Simulation summary

r2SCAN+rVV10 run on In2GeS4 (space group No. 74) finished: cell volume per atom = 22.9 A^3/atom